Within r²SCAN+D3(BJ)-ATM, InTaTe4 (P2/c) is found to have an E_form of -0.24 eV per atom. Ba2MnO3 (Immm) was studied in r²SCAN, where its E_form equals -2.55 eV per atom. Na2LaBiSe3S (Pm) was studied in optB88-vdW, where its E_form equals -1.41 eV per atom. TiWMoSi6 (Fmm2) was studied in GGA-PBEsol, where its E_form equals -0.53 eV per atom. CaMgLaGa (F-43m) was studied in GGA-PBEsol, where its E_form equals -0.32 eV per atom. Within PBEsol+D3(BJ), SrCa2As2 (P-3m1) (remark: doubtful: it includes the strain energy of another functional's geometry) is found to have an E_form of -1.18 eV per atom. Ca2Pt3Au3Al4 (Cmmm) was studied in r²SCAN+D3(BJ)-ATM, where its E_form equals -0.82 eV per atom. Within PET-OMat-S (machine-learned potential), SrInSn (P63mc) is found to have an E_form of -0.46 eV per atom. Ag2AlSn (P4/mmm) was studied in MACE-MPA-0 (machine-learned potential), where its E_form equals 0.07 eV per atom. Ti2Ru3Al (P4/mmm) was studied in BLYP (remark: doubtful: it includes the strain energy of another functional's geometry), where its E_form equals -0.76 eV per atom. Mg2PdNi (P4/mmm) was studied in LDA, where its E_form equals -0.43 eV per atom. SnGe3Si8 (P3m1) was studied in r²SCAN, where its E_form equals 0.06 eV per atom.